Computed values

a-InGaZnO4 (cooling rate 270 K/ps), O atom (neighbours Ga at 1.89 Å (which has 4 O), Zn at 2.06 Å (4 O), In at 2.27 Å (4 O), In at 2.45 Å (5 O); 2.45 Å from the defect) at an O vacancy (charge +1; the missing O was bonded to 3 In and 1 Ga; nearest metals In at 1.5 Å, In at 2.1 Å, In at 2.4 Å, Ga at 2.8 Å and In at 3.6 Å) by DFT-r2SCAN (remark: not checked against measurements; a learned potential made the glass; this form is never the stable one in HSE06) -> ¹⁷O Fermi contact term -57.1 MHz, ¹⁷O hyperfine tensor eigenvalue closest to zero -50.7 MHz, intermediate-magnitude principal component of the oxygen-17 hyperfine interaction -50.8 MHz, principal ¹⁷O HFCC (largest in magnitude) -69.9 MHz